First-principles data

crystal; symmetry; case; functional; remark; result
hydroxylated (0001) surface of α-Al2O3 with a bridging OH density of 15.3 nm⁻²; -; "Hf atom (in Cl2Hf; bonded to 2 Cl, and to 3 O of the surface) of the adsorbed product of the step O-H* + O-HfCl3* → (O)2HfCl2* + HCl (earlier: HfCl4 binds at O-H and loses Cl as HCl), coverage 0.73 per nm²"; r2SCAN+rVV10; the product may have lower forms; "shortest Hf–Cl bond length 2.45 Å; length of the longest hafnium–chlorine bond 2.48 Å; shortest adsorbate–surface Hf–O distance 1.90 Å; maximum bond length r_max(Hf–O_surf) 2.18 Å; height above the topmost non-hydrogen atom of the adsorbate-free surface 1.1 Å"
otherwise H-terminated Si(110); -; reaction F* + H* → HF(g) (recombinative desorption) at two top atoms that face each other across a trough (Ge-F and Ge-H), 1.25 nm² cell; rev-vdW-DF2//r2SCAN+rVV10; r2SCAN+rVV10 missed its lab check on barriers; "reaction barrier 1.68 eV; reverse activation barrier measured from the adsorbed final state -0.08 eV; max(E_j − E_i) over all states i and later states j of the reaction path, including the desorbed state 1.98 eV"
amorphous SiO2 with 4.1 OH per nm²; -; "Cl atom (bonded to Mo; accepting 2 H bonds from O; one of 5 alike) of intact adsorbed MoCl5, coverage 0.69 per nm²"; r2SCAN ΔSCF on r2SCAN+rVV10 geometries; "not checked against measurements; one small patch, and a learned potential made the glass; the surface is metastable, as it has a lower form"; "Cl 2p3/2 binding energy shift relative to Cl bonded to H in gas-phase HCl -2.49 eV; initial-state contribution to the Cl 2p3/2 core-level shift relative to Cl bonded to H in gas-phase HCl 0.23 eV; screening contribution to the Cl 2p3/2 binding energy shift with respect to Cl bound to H in gaseous HCl -2.72 eV"
polar orthorhombic Hf0.5Zr0.5O2 (space group Pca2_1) with 3.12% of the cations replaced by Zn and 3.12% by W; -; stress-free, one quasi-random Hf15Zr15ZnWO64 cell, uniform polarization reversal through the tetragonal structure; GGA-PBEsol; "not checked against measurements; the tetragonal structure is no minimum here, so the path may pass by others"; "polarization switching barrier 50.9 meV per formula unit; energy difference between the reversed and initial states at fixed dopant positions 0.0 meV per formula unit; c-axis spontaneous polarization, half the polarization change on switching 53.5 μC/cm2"
gas-phase protolysis ScCp2Cl + CH3OH → Sc(CH3O)CpCl + CpH; -; -; transition-state theory with Eckart tunneling on ωB97M-V//ωB97X-D3(BJ); this method missed its lab check on rates; "high-pressure-limit log₁₀(reaction efficiency per collision) at 100 °C -10.5; high-pressure-limit log₁₀(reaction efficiency per collision) at 200 °C -9.5; high-pressure-limit log₁₀(reaction efficiency per collision) at 300 °C -8.9; high-pressure-limit log₁₀(reaction efficiency per collision) at 400 °C -8.4"
wurtzite Zn0.67Mg0.33O with indium substituted on 4.17% of cation sites and a compensating cation-vacancy concentration of 2.08% of cation sites; -; stress-free, one quasi-random Zn29Mg16In2O48 cell, single domain; r2SCAN+rVV10; "this method missed its lab check; functionals disagree widely"; "d33 23.6 pm/V; clamped-film piezoelectric coefficient d33,f along c 11.30 pm/V"
the transition state of the gas-phase protolysis SnCl4 + HN(CH3)2 → Sn(N(CH3)2)Cl3 + HCl; -; singlet path; ωB97X-D3(BJ); -; "imag. freq. (abs. value) 134 cm-1; Hirshfeld partial charge summed over the first reactant's atoms -0.15 e"
periclase (magnesia); -; defect pair of boron substituting for magnesium and boron substituting for magnesium, charge -1, C2v symmetry, local vibrational mode: the highest of 5, shared by the defect's B and B; PBEsol at r2SCAN's lattice; its lab check passed, but had no case like this; mode frequency (harmonic) 1399 cm-1
reaction Ti(N(CH3)2)4* → Ti(CH3NCH2)(N(CH3)2)3* + H* on Si-terminated C54-TiSi2(111) precovered with 8.8 Si per nm²; -; 1.82 nm² cell; rev-vdW-DF2; "this method missed its lab check on clean surfaces' barriers; the search may have missed a lower arrangement of the layer; the clean surface was searched harder than the layer; it binds differently on the clean surface"; E_TS(covered) − E_TS(clean), both relative to the gas phase 0.06 eV
F/Si(100)-(2×1) with F-Si-Si-F dimers; -; "etch step (*Si)2SnF2 → the surface without it + SnF2(g) (SnF2 leaving; once the site has reacted with 1 F2; Sn in place of the reacting Si atom), 1.18 nm² cell"; r2SCAN+rVV10; -; ΔE_ZPE to the separated products -0.08 eV
tetragonal Hf0.5Zr0.5O2:Mg,Nb (P42/nmc, 6.25% Mg and 12.5% Nb relative to all cations); -; stress-free, one quasi-random Hf13Zr13Nb4Mg2O64 cell; LDA; "not checked against measurements; the tetragonal cell is distorted, and is tetragonal only on average"; "pseudocubic short-axis length 5.004 Å; intermediate pseudocubic lattice constant 5.006 Å; largest pseudocubic lattice parameter 5.122 Å"
baddeleyite (zirconium oxide); -; defect pair of niobium substituting for zirconium and scandium substituting for zirconium, in its lowest form at each charge; HSE; "the pair may not be bound; not checked against measurements"; "defect relaxation volume in charge state -2 at E_F = E_VBM 1.0 Å3; charge-state -2 relaxation volume, Fermi level pinned to the conduction band edge 2.2 Å3"
I-doped SnO2 (P42/mnm, 1.04% of O sites substituted, 5.7×10²⁰ cm⁻³); -; periodic array of neutral dopants, at the undoped r2SCAN lattice, site symmetry m, no spin-orbit coupling; r²SCAN; "the same calculation in HSE06 missed its lab check; another form is close in energy, and other methods may prefer it"; "E_F − E_V 2.726 eV; doping-induced increase in optical bandgap 1.067 eV; electron conductivity effective mass 0.350 m_0; plasma energy E_p without background dielectric screening 1.50 eV"
H2O* → OH* + H* on Ru(10-15) already carrying 5.9 × 10¹⁴ C2H5/cm²; -; 1.35 nm² cell; RPBE//rev-vdW-DF2; "not checked against measurements; the layer rearranges into a lower form than its reference; the layer has a lower arrangement that the search missed; the search may have missed a lower arrangement of the layer"; reaction energy relative to isolated adsorbed species, without coadsorbate interactions -0.40 eV
free-standing HfO2 slab (parent phase: cubic Fm-3m, orientation: (111), cation layers: 5); -; with 2 × (O replaced by NH) on each face per 44 Å² cell; PBEsol on r2SCAN+rVV10 geometries; not checked against measurements; parent-crystal ΔE vs. bulk monoclinic (P21/c) 203.4 meV per cation
a single In adatom on Cu(110); -; -; RPBE; the same calculation in r2SCAN+rVV10 missed its lab check on metal adatoms; E_ad, free-atom reference (negative for exothermic adsorption) -2.446 eV
ZnSnO3 in non-crystalline form; -; reaction Zn-O + H2O → Zn-OH + H-O of one molecule with one Zn-O bond, at one 2.01 Å bond picked for a low transition state, with the attacked Zn bonded to 4 O, and the leaving O to 2 Sn and 1 Zn at angles of 98° and 132° to the bond; PBE0-D3(BJ) on r2SCAN+rVV10 geometries; a learned potential made the glass; "calculated E_g(Γ) before the molecule arrives 3.13 eV; calculated HOMO–LUMO gap of the reactant-complex cell at Γ 3.00 eV; calculated transition-state band gap at Γ 3.01 eV; calculated E_g(Γ) of the product cell 3.01 eV"
perovskite BaTiO3 with 3 Nd for Ba and 3 Al for Ti in 8 formula units; -; one quasi-random cell, stress-free, space group P1, pseudocubic axes a ≤ b ≤ c, single domain at 0 K and fixed strain; r2SCAN+rVV10 with PBEsol's Born charges and ε∞; "this method missed its lab check; a very soft mode makes the permittivity uncertain along one axis; functionals disagree over twofold along one direction; the cell is polar, so this may be a frozen ferroelectric's response"; "lowest principal static dielectric constant 56.8; second-largest eigenvalue of the total (electronic + ionic) dielectric tensor 125; largest principal static dielectric constant 296"
reaction Ni(CH2CHCH2)(Cp)* → Ni(Cp)* + CH2CHCH2* on Ni/Si-terminated NiSi(111) precovered with 5.2 Cl per nm²; -; 1.16 nm² cell; rev-vdW-DF2; "the layer rearranges into a higher form than its reference, and a lower one may exist; the search may have missed a lower arrangement of the layer"; "Ni-C separation at the saddle point for the dissociating bond 2.91 Å; transition-state imaginary-mode wavenumber with immobile slab atoms, sign dropped 78 cm-1; q_ads(TS), net Bader charge -0.40 e; ZPE(TS) − ZPE(reactant state) -0.01 eV"
CH3CH2OH* → CH3CH2O* + H* on Rh(111) already carrying 3.0 × 10¹⁴ PF3/cm²; -; 1.01 nm² cell; harmonic transition-state theory on r2SCAN+rVV10//rev-vdW-DF2; "the same calculation in rev-vdW-DF2 missed its lab check on clean surfaces' barriers; any barrier to entering the layer is left out; the slab's lower magnetic state isn't used"; log₁₀ of the reaction probability per gas-surface collision at 300 °C, without blocking by the layer -0.9
zircon-type ZrSiO4; -; phosphorus substituting for silicon, charge -2, spin 1/2, about C1 symmetry, nucleus: O with 1 P at 1.83 Å and 2 Zr at 2.04 to 2.09 Å, 1.83 Å from the atom with the most spin; DD-PBE0 on HSE06 geometries; "this charge is never the stable one; the sign means little, as η is near 1"; ¹⁷O quadrupole coupling constant -2.87 MHz
N_O in amorphous In-Ga-Zn-O (In:Ga:Zn = 5:1:3); -; at an O site originally bonded to Zn at 1.91 Å, Zn at 1.99 Å, In at 2.25 Å; HSE; "a learned potential made the glass; not checked against measurements, and a related check on crystals missed; a single hole may be bound too weakly; one site in one model"; effective two-electron correlation energy (U_eff) -0.70 eV
polar orthorhombic HfO2 (space group Pca2_1) with 3.12% of the cations replaced by Sr and 3.12% by W; -; stress-free, one quasi-random Hf30SrWO64 cell; HSE; not checked against measurements; "bulk modulus (Voigt–Reuss–Hill average) 192 GPa; shear modulus (Voigt–Reuss–Hill average) 108 GPa"
zinc-blende InP; F-43m; Mg on In's site next to P on In's site, charge 0, C1 symmetry, local vibrational mode: the 10th highest of 12 found about its light atoms, in a phonon gap; r²SCAN; further local modes may be missing; "normalised kinetic energy distribution (KED) weight of the In atom contributing 3rd most to the mode out of 3 nearby 0.06; squared amplitude of the mode's normalized mass-weighted eigenvector on one P atom 2.61 Å from the defect's P 0.04; angle between ⟨110⟩ and the displacement of the defect Mg atom 19 degrees"
gaseous AlMe2(OAc); -; name: (acetato)dimethylaluminium; G0W0@ωB97X-D3(BJ)//ωB97X-D3(BJ); not checked against measurements; "E_B of occupied level 8 (numbered from the HOMO, degenerate levels grouped) 15.1 eV; E_B of occupied level 9 (numbered from the HOMO, degenerate levels grouped) 16.7 eV; E_B of occupied level 10 (numbered from the HOMO, degenerate levels grouped) 17.2 eV; E_B of occupied level 11 (numbered from the HOMO, degenerate levels grouped) 19.2 eV; E_B of occupied level 12 (numbered from the HOMO, degenerate levels grouped) 21.7 eV; E_B of occupied level 13 (numbered from the HOMO, degenerate levels grouped) 24.9 eV"
amorphous In-Zn mixed oxide with a molar In-to-Zn ratio of 5:1; -; "O atom (bonded to 3 In; 3.79 Å from the defect) at interstitial H (charge +1; as a hydroxyl; nearest metals In at 2.6 Å, In at 2.7 Å, In at 2.7 Å, In at 2.8 Å and In at 2.8 Å)"; HSE06 on r2SCAN geometries; "such values missed their lab check; a learned potential made the glass"; ¹⁷O quadrupolar coupling constant C_Q 6.13 MHz
V_O with added H near the a-ZrO2/a-Al2O3 interface; -; 5.2 Å into the amorphous Al2O3 from interface 1; HISS; "one site in one model; a nearby site is lower; a lower state of another sort isn't counted; a lower structure may be missing; the passivant doesn't stay bonded at the defect; includes a wider rearrangement of the stack; its depth differs with its charge; not checked against measurements"; "E_b(H) at E_F = E_V of a-ZrO2 (vs. free H atom, E_b > 0 means bound) 7.36 eV; binding energy with respect to atomic H (positive = exothermic binding) at E_F = E_V + E_g/2 of amorphous ZrO2 4.43 eV"
initially bare (100) surface of NbN after replacing 10.3 N per nm² with 3 F each; -; removal of one surface atom as NF3(g), 0.78 nm² cell; r2SCAN+rVV10; "not checked against measurements; a rebuilt layer, which a real surface needn't reach; an upper bound; the slab may be too thin"; energy cost of removal at the easiest site found, with any ligands abstracted from the surface 14.62 eV
low-density amorphous InGaZnO4 (5.24 g/cm³); -; "O atom (of a hydroxyl; neighbours Ga at 1.94 Å (which has 5 O), In at 2.31 Å (6 O); H at 0.968 Å; 0.97 Å from the defect) at interstitial H (charge +1; as a hydroxyl; nearest metals Ga at 2.4 Å, Ga at 2.6 Å, In at 2.8 Å, In at 3.1 Å and Zn at 3.3 Å)"; r2SCAN with half a core hole; "such values missed their lab check; a learned potential made the glass; includes a lasting rearrangement of the glass"; "ΔE_onset (O K-edge XAS, relative to the same atom without the defect) 2.78 eV; O K-edge absorption centroid shift relative to the same atom without the defect 1.44 eV"
Si-O hydrolysis of SiF3-OAl(OH)2(H2O)(aq) by H2O (Al silicate cluster); -; 3 further explicit waters, in pure water, associative path; ωB97M-V/SMD//B3LYP-D4; "this method missed its lab check; the change with temperature is unreliable; the metal has fewer neighbors than in many solids, so may react far more easily than its film; the metal may hold too few waters; forms with a further bridge, which can be much lower, were left out"; "free energy of activation ΔG_act (80 °C, max. rise from reactants or any prior minimum) 42.2 kJ mol⁻¹; base-10 logarithm of the per-bond Eyring rate (s⁻¹) in neat water at 80 °C 6.6; free energy of activation ΔG_act (160 °C, max. rise from reactants or any prior minimum) 52.1 kJ mol⁻¹; base-10 logarithm of the per-bond Eyring rate (s⁻¹) in neat water at 160 °C 6.7"
(0001) face of hexagonal-phase La2O3 after hydroxylation, with OH at an areal density of 10.0 nm⁻²; -; "Hf atom (in C4H13HfN2O; bonded to O and 2 N, and to 3 O of the surface) of the adsorbed product of the step O-Hf(NMe2)3* + H2O → O-Hf(NMe2)2(OH)* + HNMe2 (earlier: Hf(NMe2)4 binds at O-H and loses NMe2 as HNMe2), coverage 0.83 per nm²"; r2SCAN on r2SCAN+rVV10 geometries; "one of several forms of this termination; the surface is metastable, as it has a lower form; the product may have lower forms"; ground-state Bader charge of Hf 2.55 e
bare W(110); -; "band of the skeletal bend at W bonded to S and 10 W (mixed with the skeletal bend at S bonded to C and three W; W-S stretch of S bonded to C and three W; one mode per cell) at the reacting site after the step EtSH → SEt* + H* (EtSH dissociates at a bond to H), 1.1 nm² cell"; rev-vdW-DF2; "not checked against measurements; the product may have lower forms"; I_IR per cell (E ⊥ surface) 0.0 km/mol